Relaxed structures from a DFT study of these cases:
- an O vacancy with added 2 H near the interface of SiO2 on the polar faces of GaN
- an O vacancy near the interface of SiO2 on the polar faces of GaN

They can include metastable forms and reference structures, such as a clean host or a free molecule. Learned potentials proposed many of the starting structures, and made any amorphous part.

A periodic cell (Ga79H8N75O72Si33, charge +4), relaxed in r2SCAN:
267
Lattice="11.4786 0 0 -0.4415 11.4701 0 0.483 -0.349 25.1699" pbc="T T T"
N 2.298 8.854 0.441
N 8.459 7.205 0.527
N 4.598 11.121 0.6
N 9.383 4.186 0.713
N 6.25 4.889 0.75
N 3.223 5.741 0.72
N 0.117 6.484 0.73
N 5.413 8.023 0.686
N 10.709 9.571 0.837
N 7.726 10.36 0.849
N 1.886 0.464 0.857
N 10.317 1.19 0.915
N 7.2 1.933 0.902
N 1.009 3.476 0.86
N 4.112 2.734 0.974
Ga 10.254 7.743 1.247
Ga 4.073 9.357 1.198
Ga 3.721 0.891 1.328
Ga 8.015 5.433 1.263
Ga 1.881 7.069 1.254
Ga 7.199 8.557 1.319
Ga 1.027 10.096 1.318
Ga 6.761 0.121 1.371
Ga 8.981 2.436 1.432
Ga 2.762 4.007 1.431
Ga 11.121 4.744 1.364
Ga 5 6.212 1.358
Ga 0.564 1.711 1.498
Ga 5.884 3.195 1.519
Ga 9.456 10.896 1.497
N 4.094 9.334 3.216
N 3.678 0.907 3.335
N 11.149 4.739 3.341
N 8.066 5.508 3.268
N 4.992 6.272 3.312
N 1.901 7.065 3.251
N 10.256 7.796 3.257
N 7.195 8.553 3.288
N 1.02 10.088 3.297
N 6.759 0.138 3.354
N 0.584 1.696 3.435
N 8.96 2.452 3.402
N 5.878 3.207 3.445
N 2.767 3.995 3.379
N 9.422 10.864 3.437
Ga 1.913 0.398 3.947
Ga 3.221 5.793 3.922
Ga 0.127 6.543 3.883
Ga 8.511 7.274 3.917
Ga 5.415 8.067 3.893
Ga 2.354 8.832 3.906
Ga 10.743 9.558 3.939
Ga 4.546 11.095 3.929
Ga 10.292 1.188 4.016
Ga 7.2 1.919 3.996
Ga 4.091 2.698 3.972
Ga 1.003 3.491 3.99
Ga 9.377 4.253 3.957
Ga 6.32 5.016 3.962
Ga 7.64 10.332 3.957
N 1.891 0.411 5.94
N 4.095 2.721 5.944
N 9.377 4.258 5.94
N 6.316 5.028 5.935
N 3.239 5.796 5.888
N 0.137 6.552 5.886
N 8.515 7.293 5.906
N 5.432 8.073 5.888
N 2.359 8.852 5.894
N 10.748 9.587 5.933
N 7.649 10.346 5.948
N 4.549 11.11 5.92
N 10.294 1.187 6.002
N 7.196 1.944 5.958
N 1.004 3.482 5.955
Ga 6.756 0.158 6.521
Ga 3.663 0.926 6.501
Ga 8.954 2.47 6.544
Ga 5.874 3.241 6.523
Ga 2.775 4.027 6.505
Ga 11.153 4.767 6.499
Ga 4.994 6.299 6.539
Ga 1.919 7.064 6.479
Ga 10.274 7.809 6.506
Ga 7.192 8.559 6.526
Ga 4.122 9.329 6.537
Ga 1.032 10.099 6.533
Ga 9.42 10.855 6.536
Ga 0.591 1.697 6.556
Ga 8.063 5.53 6.572
N 1.947 7.081 8.436
N 6.76 0.178 8.498
N 3.649 0.947 8.476
N 8.954 2.465 8.532
N 5.872 3.253 8.503
N 2.758 4.058 8.463
N 11.148 4.769 8.471
N 5.01 6.304 8.535
N 10.266 7.831 8.504
N 7.204 8.568 8.519
N 0.594 1.705 8.619
N 8.056 5.535 8.584
N 4.141 9.333 8.55
N 1.036 10.114 8.569
N 9.436 10.865 8.579
Ga 4.07 2.766 9.014
Ga 0.18 6.567 8.971
Ga 4.539 11.162 9.048
Ga 1.942 0.419 9.139
Ga 10.269 1.209 9.09
Ga 7.173 1.968 9.108
Ga 1.022 3.553 9.087
Ga 9.398 4.251 9.111
Ga 3.24 5.812 9.146
Ga 2.364 8.818 9.124
Ga 10.764 9.569 9.119
Ga 7.622 10.354 9.078
Ga 6.277 5.013 9.195
Ga 8.515 7.32 9.172
Ga 5.477 8.051 9.184
N 4.007 2.806 10.911
N 0.247 6.599 10.856
N 7.654 10.383 11.039
N 4.504 11.2 11.017
N 7.157 1.969 11.093
N 0.968 3.565 11.12
N 9.397 4.229 11.094
N 3.262 5.827 11.089
N 2.398 8.854 11.138
N 10.274 1.196 11.235
N 8.521 7.325 11.226
N 1.952 0.452 11.336
N 6.25 4.989 11.267
N 5.518 8.093 11.268
N 10.789 9.547 11.32
Ga 0.591 1.763 11.447
Ga 11.146 4.913 11.544
Ga 4.177 9.4 11.453
Ga 9.412 10.833 11.461
Ga 6.732 0.176 11.627
Ga 10.366 7.651 11.638
Ga 3.782 1.097 11.7
Ga 8.887 2.48 11.746
Ga 5.735 3.152 11.666
Ga 8.047 5.502 11.653
Ga 2.782 4.067 11.762
Ga 1.926 7.031 11.783
Ga 1.113 10.082 11.802
Ga 4.938 6.311 11.947
Ga 7.275 8.684 11.932
O 4.897 2.011 13.15
O 10.69 6.112 13.056
H 2.746 3.933 13.282
H 1.721 6.97 13.297
O 5.938 11.15 13.317
O 8.496 2.594 13.622
O 8.34 5.167 13.553
H 8.245 4.17 13.679
O 7.695 9.247 13.675
O 4.847 6.374 13.787
O 1.281 9.666 13.806
H 0.404 9.664 14.222
Si 9.767 5.688 14.289
Si 6.918 10.484 14.393
Si 4.959 2.34 14.748
O 6.102 3.534 14.833
O 8.387 0.239 14.905
Si 8.792 1.779 14.98
O 3.2 8.008 15.027
O 3.411 10.615 14.99
O 10.279 4.446 15.135
Si 3.98 6.564 15.132
Si 2.393 9.377 15.124
O 9.529 6.97 15.202
O 3.546 2.848 15.29
O 2.823 5.413 15.262
O 10.356 1.871 15.364
O 1.059 3.362 15.64
O 5.953 10.123 15.648
O 5.448 1.115 15.676
Si 2.551 3.956 15.911
Si 10.992 3.254 15.968
O 7.56 5.562 16.008
Si 4.649 11.025 16
Si 6.851 4.11 16.138
O 1.399 9.454 16.345
O 8.081 2.866 16.37
O 4.88 6.516 16.514
Si 8.516 6.85 16.465
O 8.032 8.367 16.731
O 10.381 9.695 16.819
O 5.811 4.201 17.35
O 10.445 3.269 17.505
O 2.693 4.046 17.48
Si 8.915 9.499 17.52
O 4.149 10.772 17.495
Si 0.352 9.491 17.583
O 7.989 10.815 17.662
O 9.218 6.36 17.828
Si 5.353 5.717 17.875
Si 8.93 2.979 18.002
O 0.461 8.082 18.362
O 0.732 10.75 18.525
O 6.693 6.299 18.613
O 8.617 1.627 18.745
O 8.283 4.195 18.802
Si 2.76 4.761 18.924
O 4.159 5.606 18.932
Si 7.937 0.156 18.999
Si 8.216 5.826 19.006
O 9.335 9.086 19.018
Si 4.807 -0.225 19.054
O 6.354 0.255 19.107
O 1.498 5.743 19.119
O 3.904 1.091 19.291
Si 1.01 7.203 19.625
O 2.783 3.546 19.945
O 3.998 9.982 20.004
Si 1.099 -0.237 20.099
O 2.314 7.933 20.222
O 1.57 1.29 20.336
Si 3.043 2.007 20.336
O 8.058 10.921 20.334
O 8.711 6.35 20.424
Si 9.367 9.97 20.396
O 10.602 10.994 20.534
O 11.275 7.005 20.693
Si 2.854 9.284 20.945
O 1.608 10.312 21.002
Si 9.795 7.201 21.318
O 9.418 8.772 21.45
O 3.913 2.149 21.678
O 5.345 0.026 22.312
O 3.235 8.889 22.467
Si 4.827 1.458 22.81
O 9.652 6.665 22.846
O 5.744 8.95 23.389
O 4.923 4.46 23.503
O 1.106 7.637 23.519
O 6.046 2.225 23.56
O 9.771 2.207 23.632
O 8.367 4.396 23.643
O 11.08 4.556 23.55
O 2.332 5.035 23.558
O 1.128 1.183 23.732
O 6.976 6.55 23.658
O 7.8 -0.263 23.796
O 4.279 6.905 23.805
O 8.352 8.616 23.835
Si 2.279 8.685 23.788
O 9.924 10.637 23.813
Ga 5.612 10.69 23.758
Ga 0.765 5.879 23.932
O 1.651 10.193 23.865
O 3.713 1.012 23.969
Ga 6.606 3.992 23.961
Si 8.528 7.028 23.958
Ga 10.863 0.88 24.101
Si 9.797 3.749 24.052
Si 3.781 5.375 24.086
Si 5.739 7.553 24.08
Si 8.458 10.155 24.243
Si 2.314 0.269 24.263
H 7.661 1.556 25.044
H 1.498 3.076 25.005
H 11.135 9.347 24.989
H 4.675 2.416 25.127

A periodic cell (Ga79H8N75O72Si33, charge +4), relaxed in r2SCAN:
267
Lattice="11.4786 0 0 -0.4415 11.4701 0 0.483 -0.349 25.1699" pbc="T T T"
N 2.3 8.86 0.44
N 8.46 7.214 0.528
N 4.603 11.126 0.592
N 9.387 4.191 0.7
N 6.255 4.895 0.743
N 3.228 5.746 0.712
N 0.121 6.49 0.722
N 5.416 8.031 0.681
N 10.712 9.578 0.83
N 7.73 10.37 0.838
N 1.89 0.469 0.85
N 10.322 1.196 0.907
N 7.205 1.938 0.893
N 1.013 3.48 0.851
N 4.115 2.737 0.964
Ga 10.259 7.75 1.248
Ga 4.077 9.364 1.201
Ga 3.725 0.896 1.329
Ga 8.02 5.438 1.263
Ga 1.885 7.072 1.254
Ga 7.2 8.567 1.323
Ga 1.029 10.103 1.322
Ga 6.765 0.128 1.372
Ga 8.984 2.442 1.428
Ga 2.766 4.011 1.427
Ga 11.125 4.749 1.359
Ga 5.004 6.218 1.356
Ga 0.569 1.717 1.497
Ga 5.887 3.2 1.515
Ga 9.459 10.903 1.496
N 1.904 7.07 3.245
N 10.259 7.801 3.25
N 4.096 9.34 3.211
N 6.761 0.143 3.348
N 3.682 0.911 3.328
N 11.152 4.744 3.33
N 8.069 5.513 3.259
N 4.996 6.278 3.304
N 7.197 8.561 3.283
N 1.023 10.094 3.294
N 0.587 1.7 3.429
N 8.963 2.456 3.393
N 5.88 3.212 3.437
N 2.77 4 3.371
N 9.424 10.87 3.43
Ga 1.917 0.404 3.95
Ga 3.225 5.797 3.919
Ga 0.129 6.546 3.881
Ga 8.514 7.279 3.914
Ga 5.418 8.072 3.893
Ga 2.357 8.838 3.906
Ga 10.744 9.564 3.939
Ga 4.549 11.101 3.931
Ga 10.295 1.194 4.017
Ga 7.204 1.925 3.994
Ga 4.094 2.703 3.971
Ga 1.006 3.496 3.987
Ga 9.38 4.258 3.953
Ga 6.324 5.021 3.959
Ga 7.643 10.339 3.959
N 1.896 0.417 5.937
N 4.097 2.724 5.938
N 1.005 3.487 5.946
N 9.379 4.263 5.927
N 6.319 5.034 5.923
N 3.242 5.8 5.879
N 0.138 6.555 5.875
N 8.517 7.298 5.895
N 5.434 8.08 5.883
N 2.362 8.858 5.89
N 10.749 9.593 5.926
N 7.651 10.353 5.943
N 4.552 11.115 5.916
N 10.296 1.192 5.996
N 7.199 1.949 5.951
Ga 6.759 0.165 6.524
Ga 3.668 0.929 6.505
Ga 8.957 2.478 6.543
Ga 5.876 3.249 6.519
Ga 2.776 4.031 6.501
Ga 11.152 4.77 6.498
Ga 4.997 6.303 6.534
Ga 1.92 7.066 6.472
Ga 10.275 7.812 6.502
Ga 7.196 8.564 6.523
Ga 4.125 9.335 6.538
Ga 1.032 10.105 6.53
Ga 9.422 10.861 6.538
Ga 0.593 1.704 6.556
Ga 8.066 5.535 6.57
N 1.947 7.082 8.422
N 6.762 0.185 8.499
N 3.656 0.947 8.481
N 8.956 2.475 8.52
N 5.871 3.262 8.489
N 2.758 4.06 8.455
N 11.144 4.77 8.463
N 5.013 6.309 8.523
N 10.267 7.832 8.489
N 7.207 8.573 8.509
N 0.597 1.711 8.607
N 8.059 5.54 8.566
N 4.143 9.341 8.554
N 1.034 10.119 8.561
N 9.436 10.87 8.577
Ga 4.074 2.774 9.01
Ga 0.179 6.567 8.965
Ga 1.943 0.425 9.133
Ga 10.269 1.22 9.089
Ga 7.176 1.983 9.101
Ga 1.02 3.561 9.086
Ga 9.393 4.259 9.127
Ga 3.243 5.815 9.135
Ga 2.36 8.817 9.108
Ga 10.762 9.565 9.113
Ga 7.621 10.357 9.078
Ga 4.549 11.169 9.066
Ga 6.286 5.02 9.195
Ga 8.517 7.319 9.175
Ga 5.483 8.051 9.174
N 0.249 6.596 10.844
N 4.007 2.808 10.905
N 7.652 10.39 11.043
N 7.154 1.99 11.071
N 0.969 3.571 11.115
N 9.391 4.236 11.1
N 3.262 5.833 11.074
N 2.391 8.852 11.118
N 4.525 11.194 11.056
N 10.276 1.206 11.199
N 6.245 4.996 11.232
N 8.519 7.334 11.192
N 1.953 0.455 11.323
N 5.522 8.094 11.262
N 10.784 9.54 11.312
Ga 0.588 1.769 11.43
Ga 4.169 9.385 11.419
Ga 9.42 10.845 11.428
Ga 6.757 0.206 11.63
Ga 5.74 3.169 11.647
Ga 11.137 4.916 11.558
Ga 10.357 7.625 11.641
Ga 3.78 1.101 11.701
Ga 8.031 5.501 11.741
Ga 8.881 2.499 11.763
Ga 2.781 4.074 11.751
Ga 1.921 7.027 11.767
Ga 1.105 10.084 11.765
Ga 4.947 6.302 11.922
Ga 7.291 8.677 11.914
O 10.697 6.116 13.047
O 4.84 1.994 13.147
H 2.749 3.966 13.275
H 1.734 6.972 13.286
O 6.551 -0.077 13.392
O 8.226 5.386 13.539
O 8.517 2.276 13.579
O 7.661 9.278 13.688
O 4.849 6.351 13.764
O 1.274 9.634 13.792
Si 9.652 5.665 14.201
H 0.389 9.483 14.157
Si 6.91 10.504 14.424
Si 4.931 2.342 14.731
O 6.096 3.509 14.781
Si 8.82 1.733 15.011
O 10.188 4.355 14.983
O 3.247 8.026 14.989
O 3.372 10.635 14.96
Si 4.003 6.568 15.107
Si 2.392 9.362 15.082
O 8.362 0.175 15.267
O 3.53 2.869 15.293
O 2.831 5.443 15.286
O 9.655 6.892 15.264
O 10.369 1.823 15.446
O 1.029 3.418 15.581
O 5.894 10.12 15.638
O 5.4 1.126 15.697
Si 10.961 3.291 15.902
Si 2.525 3.977 15.892
O 7.585 5.558 16.028
Si 4.591 11.039 15.983
Si 6.859 4.116 16.054
O 1.441 9.396 16.344
O 8.077 2.872 16.353
O 4.914 6.54 16.485
Si 8.583 6.797 16.452
O 8.088 8.34 16.695
H 7.915 11.229 16.701
O 10.439 9.69 16.861
O 5.823 4.204 17.284
O 10.426 3.369 17.455
O 2.619 4.023 17.471
Si 9.003 9.378 17.519
O 4.113 10.765 17.486
Si 0.437 9.485 17.597
O 8.041 10.789 17.627
Si 5.366 5.709 17.83
Si 8.924 3.034 17.947
O 9.218 6.369 17.871
O 0.468 8.103 18.415
O 0.815 10.764 18.507
O 8.642 1.623 18.646
O 6.682 6.288 18.621
O 8.274 4.187 18.83
Si 2.756 4.754 18.897
O 4.154 5.592 18.867
Si 4.791 -0.236 19.038
O 6.369 0.22 19.041
Si 7.94 0.22 19.041
Si 8.198 5.824 19.026
O 9.267 9.073 19.046
O 1.504 5.743 19.133
O 3.94 1.103 19.295
Si 1.026 7.193 19.659
O 2.81 3.555 19.938
O 4.005 9.981 20.002
Si 1.144 -0.23 20.082
O 1.602 1.294 20.33
Si 3.071 2.023 20.338
O 2.332 7.923 20.251
O 8.092 10.946 20.313
O 8.696 6.365 20.442
Si 9.397 9.973 20.413
O 10.627 10.997 20.464
O 11.276 6.991 20.708
Si 2.869 9.28 20.962
O 1.617 10.305 21.001
Si 9.8 7.192 21.335
O 9.456 8.781 21.459
O 3.935 2.16 21.677
O 5.369 0.034 22.299
O 3.253 8.907 22.482
Si 4.842 1.459 22.811
O 9.656 6.669 22.859
O 5.755 8.952 23.376
O 4.931 4.466 23.494
O 11.083 4.565 23.536
O 2.34 5.037 23.548
O 1.121 7.636 23.504
O 6.056 2.23 23.558
O 9.786 2.215 23.612
O 8.371 4.394 23.626
O 1.137 1.184 23.717
O 6.982 6.558 23.657
O 7.804 -0.262 23.774
O 4.284 6.91 23.798
O 8.363 8.626 23.823
Si 2.285 8.689 23.799
Ga 5.615 10.691 23.761
O 9.925 10.651 23.788
Ga 0.774 5.88 23.932
O 1.647 10.194 23.86
O 3.722 0.999 23.954
Si 9.802 3.755 24.042
Ga 6.612 4.001 23.963
Si 8.53 7.039 23.968
Ga 10.872 0.89 24.103
Si 3.788 5.379 24.081
Si 5.743 7.56 24.078
Si 8.464 10.165 24.236
Si 2.318 0.27 24.259
H 7.663 1.561 25.036
H 1.503 3.079 24.996
H 11.141 9.354 24.983
H 4.678 2.42 25.118

A periodic cell (Ga79H8N75O72Si33, charge +4), relaxed in r2SCAN:
267
Lattice="11.4786 0 0 -0.4415 11.4701 0 0.483 -0.349 25.1699" pbc="T T T"
N 2.289 8.867 0.436
N 8.456 7.224 0.508
N 4.595 11.132 0.581
N 9.379 4.2 0.695
N 6.248 4.904 0.737
N 3.22 5.754 0.707
N 0.113 6.496 0.72
N 5.41 8.038 0.672
N 1.884 0.478 0.847
N 1.006 3.49 0.847
N 10.705 9.587 0.823
N 7.724 10.37 0.817
N 10.313 1.204 0.903
N 7.197 1.944 0.883
N 4.108 2.747 0.958
Ga 10.253 7.759 1.241
Ga 4.069 9.371 1.195
Ga 3.72 0.906 1.323
Ga 8.013 5.451 1.256
Ga 1.878 7.078 1.254
Ga 7.194 8.571 1.313
Ga 1.02 10.113 1.322
Ga 6.76 0.133 1.359
Ga 8.975 2.451 1.424
Ga 2.759 4.02 1.427
Ga 11.117 4.756 1.359
Ga 4.996 6.226 1.352
Ga 0.562 1.727 1.492
Ga 5.881 3.208 1.509
Ga 9.449 10.908 1.487
N 1.896 7.077 3.241
N 10.251 7.81 3.243
N 4.088 9.348 3.204
N 6.754 0.152 3.334
N 3.678 0.921 3.318
N 11.145 4.754 3.327
N 8.062 5.525 3.254
N 4.987 6.287 3.3
N 7.19 8.569 3.275
N 1.016 10.101 3.292
N 0.58 1.711 3.421
N 8.954 2.468 3.385
N 5.874 3.222 3.429
N 2.765 4.01 3.37
N 9.415 10.877 3.421
Ga 1.913 0.415 3.939
Ga 9.373 4.269 3.949
Ga 3.217 5.808 3.922
Ga 0.12 6.557 3.88
Ga 8.509 7.291 3.913
Ga 5.409 8.08 3.889
Ga 2.35 8.842 3.906
Ga 10.735 9.571 3.936
Ga 4.543 11.109 3.924
Ga 10.287 1.204 4.005
Ga 7.195 1.933 3.987
Ga 4.09 2.711 3.968
Ga 0.999 3.507 3.986
Ga 6.316 5.031 3.955
Ga 7.633 10.348 3.951
N 1.896 0.429 5.917
N 7.19 1.959 5.944
N 4.095 2.733 5.933
N 0.999 3.5 5.943
N 9.374 4.277 5.923
N 6.309 5.045 5.92
N 3.232 5.815 5.882
N 0.128 6.569 5.873
N 8.512 7.312 5.9
N 5.425 8.086 5.879
N 2.355 8.856 5.887
N 10.739 9.601 5.923
N 7.638 10.364 5.934
N 4.545 11.123 5.908
N 10.289 1.204 5.978
Ga 6.748 0.177 6.522
Ga 3.663 0.938 6.504
Ga 0.59 1.708 6.541
Ga 8.95 2.489 6.529
Ga 5.872 3.26 6.522
Ga 2.775 4.041 6.495
Ga 11.148 4.787 6.499
Ga 4.987 6.312 6.54
Ga 1.902 7.071 6.491
Ga 10.273 7.822 6.514
Ga 7.183 8.576 6.516
Ga 4.116 9.344 6.536
Ga 1.032 10.118 6.514
Ga 9.409 10.876 6.522
Ga 8.057 5.545 6.563
N 2.766 4.07 8.441
N 6.752 0.201 8.501
N 3.659 0.957 8.477
N 8.948 2.49 8.502
N 5.875 3.278 8.495
N 11.144 4.788 8.464
N 5.002 6.317 8.534
N 1.913 7.077 8.45
N 10.265 7.85 8.524
N 7.188 8.589 8.505
N 4.13 9.35 8.546
N 1.043 10.135 8.515
N 9.417 10.894 8.549
N 0.597 1.708 8.574
N 8.051 5.551 8.559
Ga 4.075 2.783 9.008
Ga 0.16 6.563 9.035
Ga 1.946 0.424 9.139
Ga 10.268 1.242 9.059
Ga 7.178 1.998 9.105
Ga 1.027 3.557 9.053
Ga 9.393 4.269 9.115
Ga 8.488 7.33 9.148
Ga 2.34 8.826 9.109
Ga 10.774 9.624 9.076
Ga 7.612 10.372 9.068
Ga 4.541 11.173 9.072
Ga 6.284 5.036 9.211
Ga 3.23 5.82 9.152
Ga 5.462 8.064 9.179
N 4.023 2.82 10.903
N 0.998 3.55 11.031
N 0.161 6.593 10.973
N 7.644 10.403 11.039
N 7.166 2.005 11.089
N 9.396 4.237 11.062
N 3.234 5.838 11.091
N 2.358 8.84 11.076
N 4.524 11.19 11.075
N 10.278 1.24 11.174
N 8.497 7.358 11.201
N 10.801 9.643 11.192
N 1.963 0.451 11.28
N 6.268 5.022 11.27
N 5.497 8.105 11.265
Ga 0.61 1.763 11.378
Ga 10.313 7.819 11.411
Ga 4.118 9.379 11.419
Ga 9.411 10.892 11.384
Ga 6.75 0.216 11.629
Ga 5.744 3.187 11.648
Ga 11.162 4.827 11.601
Ga 3.771 1.109 11.69
Ga 2.765 4.067 11.743
Ga 8.898 2.517 11.754
Ga 8.083 5.504 11.754
Ga 1.897 7.049 11.82
Ga 4.926 6.312 11.938
Ga 7.255 8.697 11.907
Ga 1.128 10.086 11.884
O 4.847 2 13.144
H 2.698 3.92 13.263
H 1.746 6.998 13.332
O 6.659 0.052 13.419
O 11.218 5.203 13.381
O 8.511 5.304 13.504
O 8.712 2.295 13.637
O 7.596 9.273 13.688
O 1.345 9.705 13.656
O 4.823 6.346 13.781
Si 9.914 5.371 14.26
Si 6.896 10.516 14.428
Si 4.95 2.336 14.724
O 6.177 3.46 14.773
Si 2.298 9.424 14.919
O 3.221 8.084 14.97
O 3.357 10.677 14.956
Si 8.733 1.733 15.08
Si 3.95 6.634 15.104
O 9.891 6.701 15.221
O 8.387 0.162 15.318
O 3.558 2.921 15.259
O 2.786 5.483 15.306
O 10.006 4.156 15.381
O 10.417 1.692 15.582
O 5.878 10.147 15.637
O 5.391 1.137 15.72
O 1.048 3.389 15.755
H 10.759 0.847 15.927
Si 2.577 4.011 15.914
Si 6.893 4.133 16.04
O 7.639 5.555 15.956
Si 4.548 11.043 15.983
Si 11.025 3.256 16.176
O 1.426 9.446 16.271
O 8.086 2.784 16.411
Si 8.748 6.72 16.354
O 4.88 6.566 16.485
O 8.291 8.285 16.56
H 7.778 11.14 16.789
O 10.45 9.893 16.946
O 5.854 4.239 17.254
O 2.769 4.019 17.483
Si 9.039 9.353 17.503
O 4.099 10.779 17.498
Si 0.501 9.555 17.555
O 10.461 3.097 17.69
O 7.95 10.686 17.677
Si 5.385 5.746 17.809
O 9.28 6.281 17.817
Si 8.884 2.931 18.063
O 0.465 8.173 18.397
O 0.94 10.815 18.479
O 6.729 6.315 18.561
O 8.562 1.531 18.738
O 8.26 4.162 18.834
Si 2.812 4.78 18.901
O 4.223 5.598 18.907
Si 4.727 -0.226 19.047
O 1.548 5.783 19.016
Si 8.227 5.82 18.98
O 9.222 8.973 19.025
Si 7.874 0.113 19.117
O 6.314 0.174 19.123
O 3.912 1.142 19.285
Si 1.032 7.204 19.599
O 2.767 3.587 19.954
O 3.919 10.008 20.015
Si 1.145 -0.226 20.052
O 2.32 7.911 20.247
Si 3.05 2.051 20.346
O 10.595 10.993 20.294
O 1.592 1.294 20.355
O 8.72 6.356 20.397
Si 9.416 9.908 20.369
O 8.064 10.822 20.354
O 11.297 6.914 20.647
Si 2.81 9.277 20.974
O 1.524 10.267 21.015
Si 9.839 7.15 21.306
O 9.576 8.754 21.437
O 3.931 2.183 21.674
O 5.359 0.046 22.291
O 3.225 8.911 22.485
Si 4.834 1.471 22.808
O 9.649 6.646 22.83
O 5.751 8.959 23.365
O 4.924 4.472 23.489
O 11.079 4.567 23.531
O 2.334 5.048 23.539
O 1.098 7.645 23.506
O 6.051 2.239 23.552
O 9.778 2.223 23.603
O 8.364 4.399 23.618
O 6.98 6.57 23.644
O 1.13 1.197 23.715
O 7.797 -0.258 23.757
O 4.28 6.917 23.79
O 8.38 8.633 23.777
Si 2.262 8.697 23.806
Ga 5.607 10.698 23.752
O 9.92 10.665 23.77
O 3.712 1.009 23.946
Ga 0.769 5.884 23.934
Si 8.53 7.046 23.943
O 1.631 10.205 23.861
Si 9.795 3.762 24.039
Ga 6.605 4.009 23.961
Ga 10.865 0.9 24.102
Si 3.782 5.388 24.076
Si 5.738 7.567 24.069
Si 8.461 10.17 24.214
Si 2.309 0.28 24.258
H 7.656 1.571 25.026
H 1.496 3.09 24.993
H 11.137 9.362 24.976
H 4.668 2.433 25.112
